Calculations on NiMnO(PO4) in C2/c with r2SCAN yield a largest atomic magnetic moment of 3.32 μ_B, a net magnetization of 0.27 T and a lowest energy among non-FM spin configurations, referenced to FM of -15 meV per magnetic atom.